Simulation summary

## AgCuInY (Imm2)
PET-MAD-S 1.6 (machine-learned potential) results
average volume per atom: 19.7 Å3/atom

## Cd2STe3Zn2 (C2)
r2SCAN+D4+SOC results
average volume per atom: 28.7 Å3/atom